Q: What does ωB97M-V//ωB97X-D3(BJ) give for the gas-phase reaction Si(CH3)3(N(CH3)2) + Si(OH)(NH2)3 → Si(CH3)3(OSi(NH2)3) + HN(CH3)2 (second reactant: a molecular model of a silanol on nitride; surface modeled: silicon nitride)?
A: The Eckart tunneling factor at the highest transition state (100 °C) is 1, the Eckart tunneling factor at the highest transition state (200 °C) is 1, the Eckart tunneling factor at the highest transition state (300 °C) is 1 and the Eckart tunneling factor at the highest transition state (400 °C) is 1.